{"formula": "RuO(Me-amd)* decomposition to RuO* and Me-amd* on Ru(10-15)", "case": "Me-amd: N,N'-dimethylacetamidinate", "xc": "optB88-vdW//rev-vdW-DF2", "remark": "the same calculation in rev-vdW-DF2 missed its lab check; the barrier may be too low, as DFT didn't follow the whole path", "activation barrier from the adsorbed reactant [eV]": 0.77}